Computed values

Compound; Space group; Functional; V/N [Å³/atom]
tetragonal Rb2WBr2I4; No. 139; SevenNet-l3i5 (machine-learned potential); 40.4
half-Heusler MgPtSn; -; MACE-MPA-0 (machine-learned potential); 21.5